[r²SCAN+D3(BJ)] trigonal VMo₃S₅Se₃ (space group P3m1), neutral selenium vacancy (Vac_Se) (site 2 of 3), 36-atom cell: mean outward shift of the defect site's first shell of neighbours = -0.030 Å, largest shift of a host atom = 0.049 Å
[DFT (r2SCAN)] Sr3In4Ge2 (space group C2/m), (010) surface, 4.6 Å film: work function = 3.10 eV
[DFT-PBEsol] orthorhombic Ga₃InAs₃Sb (space group Amm2): computed gap between filled and empty levels = 0.000 eV
[DFT (r2SCAN)] Zr6PtSb2 (space group P31m), As substituting for Sb, 1 in 12: lattice constant a = 7.827 Å, lattice constant c = 3.708 Å, mean distance from the doped site to its 9 nearest neighbours = 2.931 Å, change in volume per atom = -0.665 %